Calculated properties

Calculations on Mo1 Nb1 Se4 (Cm) with DFT (LDA) yield a density of states within about 0.2 eV of the Fermi level of 0.555 states/eV per atom. Calculations on a two-dimensional structure of Br1 Fe2 P1 (P4mm) (2L) with PBE+D3(BJ) yield a cleavage energy of 0.56 J/m². Calculations on Li substituting for Zn (site 4 of 8) in Zn8S7Se (P3m1) (12.5% Li) with PW91 (remark: doubtful) yield a net spin moment of the cell of 0.132 μB and a largest spin moment on one atom of 0.071 μB. Calculations on a two-dimensional structure of Ga3 S2 Te1 with DFT-PBE yield an ionization potential of 5.67 eV. Calculations on the Hg4 Se5 Zn1 (11-20) surface (R3m) (film thickness 4.3 Å) with r2SCAN+D3(BJ) yield an ionization potential of 5.61 eV. With DFT (LDA), we obtain for a two-dimensional structure of Cl1 Ge1 P1 Sn1 (Pmn2₁) (2L) an electron affinity of 4.63 eV. Calculations on a two-dimensional structure of WS₂ (tungsten disulfide) (P6₃/mmc) (1L) with PBE+D3(BJ) yield a calculated smallest direct gap of 1.927 eV. Experiment gives bulk WS2 (P63/mmc) a smallest direct gap of 2.0 eV (300 K, A exciton transition energy, exciton binding not added). With DFT-r2SCAN, we obtain for the C1 Cd1 Si1 Te1 (11-20) surface (R3m) (film thickness 3.9 Å) a surface energy of 0.41 J/m². Calculations on the Hf1 Pt1 Si1 (010) surface (Pnma) (film thickness 7.7 Å) with revPBE (remark: doubtful: it includes the strain energy of another functional's geometry) yield a surface energy of 2.10 J/m². Calculations on B1 Ga1 Sb2 (R3m) with DFT-r2SCAN yield a lattice constant a of 4.021 Å and a lattice constant c of 20.03 Å. With DFT-PBE, we obtain for a K-for-Na substitution (K_Na) in rocksalt sodium fluoride (Fm-3m) (on 1 of 16 sublattice sites) (remark: doubtful: it includes the strain energy of another functional's geometry) a substitution energy of 0.46 eV. With DFT-r2SCAN, we obtain for a (110) slab of orthorhombic tridymite (silica) (C222₁) (film thickness 4.4 Å) an ionization potential of 8.76 eV. Experiment gives SiO2 (amorphous) an ionisation energy of 9.4 eV. Calculations on wurtzite boron phosphide with r2SCAN+D4 yield a highest zone-centre vibration of the computed cell of 823.7 cm⁻¹. With DFT-PBE, we obtain for the Mo2 Nb3 Ta1 (11-20) surface (P-3m1) (film thickness 4.6 Å) a work function of 4.51 eV. With HSE06@PBE, we obtain for W2S3Se (Cm) a calculated smallest direct gap of 2.025 eV. With LDA+U, we obtain for a two-dimensional structure of Cu1 O2 Sn1 (P4mm) (3L) (remark: doubtful) a work function of 5.50 eV. Calculations on the Cd1 In1 O4 Sc1 (11-20) surface (R3m) (film thickness 3.4 Å) with DFT-PBE yield an ionization potential of 5.70 eV. With DFT-r2SCAN, we obtain for a (100) film of Ti2SiGe (about 7 Å thick (on the ordered crystal's own axes)) a density of states within about 0.2 eV of the Fermi level of 0.612 states/eV per atom. With DFT-PBEsol, we obtain for the (101) surface of Bi2O2Se (I4/mmm) (11.1 Å film) an electron affinity of 3.30 eV. With DFT-r2SCAN, we obtain for a neutral N vacancy (V_N) (next to 3 Hf and 3 Zr) in Hf3 N5 Zr2 (C2/m) (30-atom supercell, elemental reference states) (remark: doubtful) a formation energy of 3.57 eV. Calculations on Ag substituting for Mg in ilmenite-type MgGeO3 (R-3) (1 in 8) with DFT-PBE yield a substitution energy of 6.70 eV. With DFT-r2SCAN, we obtain for neutral Ga on the As site (Ga_As) (site 3 of 6) in As3 Ga2 In1 (P3m1) (supercell of 36 atoms) (remark: doubtful: the moment doesn't fit the electron count, so bands are partly filled on this k-mesh) a calculated gap between filled and empty levels of 0.000 eV. Calculations on a Se-for-Br substitution (Se_Br) in Br4 Cs1 K3 (Im-3m) (25% Se doping) with DFT-PBE yield a lattice constant a of 8.274 Å, a mean distance from the doped site to its 8 nearest neighbours of 3.583 Å and a change in volume per atom of -0.641 %. With MACE-MPA-0 (machine-learned potential), we obtain for the (10-10) surface of delafossite CuScO2 (R-3m) (5.5 Å film) a surface energy of 1.21 J/m².